First-principles data

compound & system & functional & remark & result \\
\hline
gas-phase abstraction pathway from Ga(CH$_3$)$_3$ + OH to Ga(CH$_2$)(CH$_3$)$_2$ + H$_2$O & - & PBE0-D3(BJ)//ωB97X-D3(BJ) & the same calculation in ωB97M-V missed its lab check on activation energies & activation enthalpy ΔH‡ at 298 K for the doublet pathway from isolated reactants -61.1 kJ/mol \\
amorphous In-Ga-Zn oxide (In:Ga:Zn = 3:1:1) & O atom (bonded to 2 In and 1 Ga; 2.91 Å from the defect) at an O vacancy holding two H (charge 0; as two H on metals; the missing O was bonded to 2 In and 2 Zn; nearest metals Zn at 1.9 Å, In at 2.2 Å, Zn at 2.5 Å, In at 2.5 Å and Zn at 3.0 Å) & LAK on r2SCAN geometries & such values missed their lab check; a learned potential made the glass & electric quadrupole coupling constant C_Q of the O-17 nucleus 2.43 MHz \\
bare W(110) & Cl atom (in Cl4Mo; bonded to Mo, and to 3 W of the surface; one of 2 alike) of the adsorbed product of the step MoCl5 → MoCl4* + Cl*, coverage 0.88 per nm² & r2SCAN+rVV10 & the product may have lower forms & length of the Cl–Mo bond 2.59 Å; shortest Cl–W_surf bond distance 2.53 Å; maximum bond length r$_{max}$(Cl–W_surf) 2.84 Å; perpendicular height above the outermost heavy atom of the adsorbate-free substrate 2.1 Å \\
(Ga, F)-codoped ZrO$_2$ in the antipolar Pbca structure (12.5% cation and 6.25% anion substitution, respectively) & 0 GPa, Zr$_{28}$Ga$_4$O$_{60}$F$_4$ quasirandom supercell, single configuration & DFT-r2SCAN & not checked against measurements & smallest of the three pseudocubic lattice parameters 5.033 Å; median of the three pseudocubic lattice parameters 5.090 Å; long-axis lattice parameter of the pseudocubic cell 5.254 Å \\
Al/Ir-terminated IrAl(110) with one Ir atom 4.4 Å below the surface replaced by H & H sits at the side of the vacancy, whose formation is included & RPBE on rescaled rev-vdW-DF2 geometries & the same calculation in rev-vdW-DF2 missed its lab check on pure metals & substitution energy (H taken from gaseous ½ H2, Ir returned to solid Ir) 1.93 eV \\
the reaction Rh(C2H4)* → Rh* + C2H4* on Al/Rh-terminated RhAl(110) & - & optB88-vdW//rev-vdW-DF2 & the same calculation in rev-vdW-DF2 missed its lab check & transition-state energy relative to the adsorbed reactant 0.69 eV \\
CHCHCHCHC(C)O* + O* -> CCHCHCHC(C)O* + OH* on Ir (211) & - & r2SCAN+rVV10//rev-vdW-DF2 & not checked against measurements & reaction energy for separately adsorbed reactants and products 0.18 eV \\
gas-phase DEA pathway from WCl$_5$(SH) to the fragment anion SH⁻ and its neutral counterpart WCl$_5$ & - & PBE0-D3(BJ)//ωB97X-D3(BJ) & not checked against measurements & thermochemical threshold at 0 K -0.75 eV \\
SiMe2(NMe2)2 adsorbed on hydroxylated rutile SnO2(110), with 4.7 terminal OH and 4.7 bridging OH per nm² & coverage 0.78 per nm², intact & r2SCAN+rVV10 & - & adsorbate charge state from Bader charge analysis (net charge, electron gain negative) 0.09 e; adsorbate-induced shift of the vacuum level -0.67 eV \\
3C-silicon carbide & Nb-for-C substitution, BTE-RTA, T = 300 K, off-centre Nb with q = +1, n$_{def}$ = 1 × 10^20 cm^-3, phonon–electron scattering omitted & PBEsol (partly with r2SCAN force constants) + T-matrix and Boltzmann transport & the same calculation in r2SCAN missed its lab check on dopants that give free carriers; the defect's scattering is probably a little low; may not be converged in the phonon mesh; from a small supercell, whose images affect the defect strongly & phonon frequency at 50% cumulative lattice thermal conductivity 1.8 THz; Λ$_{ph}$ at 50% cumulative κ$_{ph}$ 2600 nm \\
CH$_2$CHC* → CHCHC* + H* on Co(0001) & - & harmonic transition-state theory on rev-vdW-DF2 & this method missed its lab check on barriers & log10 of the rate constant of the forward reaction in s⁻¹ at 200 °C 9.5; log10 of the rate constant of the forward reaction in s⁻¹ at 300 °C 10.2; log10 of the rate constant of the forward reaction in s⁻¹ at 400 °C 10.7; log10 of the reverse rate coefficient in s⁻¹ per surface site at 300 °C, for unit coverages of the reacting species 8.9 \\
amorphous Al$_2$O$_3$ with 7.2 OH/nm² & reaction C6H6N* + H2 → aniline + H* at a full inhibitor layer of aniline (bound by aniline + OH* → C6H6N* + H2O; 4.5 per nm²), 1.11 nm² slab cell, gas phase at 10 Pa & transition-state theory on HSE06-D3(BJ)//r2SCAN+rVV10 & r2SCAN+rVV10 missed its lab check on layers' densities and losses; one patch of a glass that a learned potential made; the slab has a lower form & Arrhenius E$_a$ of the reaction from the adsorbed state at 250 °C 1.74 eV; log10 k$_{fwd}$ (k$_{fwd}$ in s⁻¹, adsorbed reactant) at 250 °C -5.1; log10 of the back-reaction rate constant in s⁻¹ at 250 °C 6.9; log10 of the reactive sticking coefficient at 250 °C -19.2 \\